First-principles data

Calculations on a film of HoTl (111) [Pm$\bar{3}$m] on TiSi$_2$ (001) [Fddd] with r2SCAN+rVV10 yield an ideal work of separation (W$_{sep}$) of 2.41 J m-2, a shortest interfacial contact distance of 2.64 Å and a contact potential difference Φ(film) − Φ(substrate) of -0.543 eV. Calculations on a film of ThNiSn (110) [F$\bar{4}$3m] on Sb$_2$S$_3$ (100) [Pnma] with r2SCAN+rVV10 yield an ideal work of separation (W$_{sep}$) of 1.81 J m-2, a shortest interfacial contact distance of 2.26 Å and an interfacial dipole of -0.919 eV. Calculations on P63/mmc Re(0001) on P21/c MoO2(100), fit 3 with r2SCAN+rVV10 yield an ideal work of separation (W$_{sep}$) of 2.54 J m-2, a shortest interfacial contact distance of 2.03 Å and a contact potential difference Φ(film) − Φ(substrate) of 0.618 eV. Calculations on a film of La$_2$Zr$_2$O$_7$ (110) [Fd$\bar{3}$m] on Ba$_2$TiO$_4$ (10$\bar{1}$) [P2$_1$/c] with r2SCAN+rVV10 yield an ideal work of separation (W$_{sep}$) of 0.989 J m-2, a shortest interfacial contact distance of 2.05 Å and an interfacial dipole of 0.761 eV. Calculations on a film of MgB$_2$ (0001) [P6/mmm] on WB$_2$ (0001) [P6$_3$/mmc] with r2SCAN+rVV10 yield an ideal work of separation (W$_{sep}$) of 8.44 J m-2, a shortest interfacial contact distance of 2.38 Å and a contact potential difference Φ(film) − Φ(substrate) of 1.13 eV. With r2SCAN+rVV10, we obtain for Pnma MoO3(100) on Fm-3m KCl(110) an ideal work of separation (W$_{sep}$) of 0.190 J m-2, a shortest interfacial contact distance of 2.69 Å and an interfacial dipole of 0.564 eV. Calculations on a film of MgO (100) [Fm$\bar{3}$m] on AgGaTe$_2$ (101) [I$\bar{4}$2d] with r2SCAN+rVV10 yield an ideal work of separation (W$_{sep}$) of 0.286 J m-2, a shortest interfacial contact distance of 2.46 Å and an interfacial dipole of -0.484 eV. With r2SCAN+rVV10, we obtain for a film of GaN (0001)A [P6$_3$mc] on ZrO$_2$ (111) [Fm$\bar{3}$m], fit 2 an ideal work of separation (W$_{sep}$) of 1.97 J m-2, a shortest interfacial contact distance of 1.87 Å and an interfacial dipole of 1.43 eV. Calculations on Fm-3m Ag(100) on P-6m2 MoP(10-10) with r2SCAN+rVV10 yield an ideal work of separation (W$_{sep}$) of 1.85 J m-2, a shortest interfacial contact distance of 2.40 Å and a contact potential difference Φ(film) − Φ(substrate) of -1.05 eV. With r2SCAN+rVV10, we obtain for a film of Au (110) [Fm$\bar{3}$m] on CoGa (110) [Pm$\bar{3}$m] an ideal work of separation (W$_{sep}$) of 2.88 J m-2, a shortest interfacial contact distance of 2.64 Å and a contact potential difference Φ(film) − Φ(substrate) of 0.0489 eV. Calculations on a film of LaAlO$_3$ (110) [Pm$\bar{3}$m] on CdTe (110) [F$\bar{4}$3m] with r2SCAN+rVV10 yield an ideal work of separation (W$_{sep}$) of 0.441 J m-2, a shortest interfacial contact distance of 2.22 Å and an interfacial dipole of -0.738 eV. With r2SCAN+rVV10, we obtain for a film of Pd (111) [Fm$\bar{3}$m] on Pt$_2$B (0001) [P6$_3$/mmc] an ideal work of separation (W$_{sep}$) of 3.83 J m-2, a shortest interfacial contact distance of 2.56 Å and a contact potential difference Φ(film) − Φ(substrate) of -0.154 eV.